Calculated properties

With transition-state theory on optB88-vdW//r²SCAN+rVV10, we obtain for the reaction O-H* + Hf(OtBu)4 → O-Hf(OtBu)3* + tBuOH (Hf(OtBu)4 = tetrakis(tert-butoxo)hafnium) at a full inhibitor layer of butylphosphonic acid (bound by BuPO3H2 + OH* → PC4H10O3* + H2O; 3.4 per nm²) on amorphous SiO$_2$ with 4.1 OH/nm² (surface cell area 1.45 nm², p = 10 Pa) (remark: not checked against measurements; crowded by its periodic images; from a constrained structure, not a true saddle; one patch of a glass that a learned potential made; other bonds change too; the slab has a lower form; with estimated vibrations) a decadic logarithm of the rate coefficient in s⁻¹ for reaction out of the adsorbed state at 250 °C of -58.1.
With transition-state theory on rev-vdW-DF2//r²SCAN+rVV10, we obtain for the reaction MoO2Cl2 → MoO2Cl* + Cl* at a full inhibitor layer of acetic acid (bound by AcOH → C2H3O2* + ½ H2; 7.4 per nm²), less one molecule per cell, on W (110), bare (surface cell area 1.48 nm², p = 10 Pa) (remark: not checked against measurements; an unconfirmed saddle; the inhibitors move aside, over an unknown barrier; with estimated vibrations) a decadic logarithm of the rate coefficient in s⁻¹ for reaction out of the adsorbed state at 400 °C of 1.2.
Calculations on the reaction HfCl4 → HfCl3* + Cl* at a full inhibitor layer of HCOOH (bound by HCOOH → CHO2* + ½ H2; 7.6 per nm²), less one molecule per cell, on Ru (0001), bare (surface cell area 1.57 nm², p = 10 Pa) with transition-state theory on rev-vdW-DF2//r²SCAN+rVV10 (remark: not checked against measurements; a lower path may exist; from a constrained structure, not a true saddle; the inhibitors move aside, over an unknown barrier; the top may be a constrained point on the way into the layer; with estimated vibrations) yield a decadic logarithm of the rate coefficient in s⁻¹ for reaction out of the adsorbed state at 250 °C of -4.2.
Calculations on the reaction [C4H7O2]* + HfCl4 → Cl* + [C4H7O2]HfCl3 at a full inhibitor layer of butanoic acid (bound by nPrCOOH + NH2* → C4H7O2* + NH3; 4.3 per nm²), less one molecule per cell, on amorphous Si3N4 with 4.3 NH2 and 4.3 NH per nm² (1.16 nm² cell, gas at 10 Pa) with transition-state theory on optB88-vdW//r²SCAN+rVV10 (remark: not checked against measurements; an unconfirmed saddle; its edge-sharing tetrahedra may be unusually reactive; one patch of a glass that a learned potential made; the slab has a lower form; with estimated vibrations) yield a decadic logarithm of the rate coefficient in s⁻¹ for reaction out of the adsorbed state at 250 °C of -4.7.
Calculations on the reaction O-[C6H11]* + Hf(NMe2)4 → O-Hf(NMe2)3* + [C6H11]NMe2 (Hf(NMe2)4 = tetrakis(dimethylamido)hafnium) at a full inhibitor layer of 3-hexyne (bound by hexyne + H* → C6H11*; 2.5 per nm²), less one molecule per cell, on amorphous HfO$_2$ with 6.7 OH/nm² (surface cell area 1.19 nm², p = 10 Pa) with transition-state theory on ωB97M-V//r²SCAN+rVV10 (remark: not checked against measurements; an unconfirmed saddle; one patch of a glass that a learned potential made; with estimated vibrations) yield a decadic logarithm of the rate coefficient in s⁻¹ for reaction out of the adsorbed state at 250 °C of -2.3.
With transition-state theory on HSE06-D3(BJ)//r²SCAN+rVV10, we obtain for the reaction SiCl4 → SiCl3* + Cl* (opening one of the surface's Si-Si bonds) on H-terminated Si(100)-(2×1), one H per surface dimer atom (surface cell area 1.18 nm², p = 10 Pa) (remark: r2SCAN+rVV10 missed its lab check on sticking probabilities; other bonds change too; with estimated vibrations) a decadic logarithm of the rate coefficient in s⁻¹ for reaction out of the adsorbed state at 250 °C of -7.9.
Calculations on the reaction [C5H7O2]* + RuO4 → [C5H7O2]O2RuO2* at a full inhibitor layer of acetylacetone (enol) (bound by Hacac → C5H7O2* + ½ H2; 3.4 per nm²) on bare TiN(100) slab (surface cell area 1.78 nm², p = 10 Pa) with transition-state theory on rev-vdW-DF2//r²SCAN+rVV10 (remark: not checked against measurements; each molecule is taken to wait as the bound ion; its electronic state is in doubt; the adsorbed precursor is ionized, so this holds only at about one per cell; with estimated vibrations) yield a decadic logarithm of the rate coefficient in s⁻¹ for reaction out of the adsorbed state at 250 °C of -0.3.
Calculations on the reaction HfCp(NMe2)3 → Hf(C5H5)(NMe2)2* + NMe2* (with further changes of bonds; HfCp(NMe2)3 = (cyclopentadienyl)tris(dimethylamido)hafnium) on Cu$_2$O(100) with a bridging OH density of 5.6 nm⁻², as a model of the native oxide on Cu (surface cell area 1.43 nm², p = 10 Pa) with transition-state theory on rev-vdW-DF2//r²SCAN+rVV10 (remark: this method missed its lab check on sticking probabilities; a lower path may exist; with estimated vibrations) yield a decadic logarithm of the rate coefficient in s⁻¹ for reaction out of the adsorbed state at 250 °C of 4.6.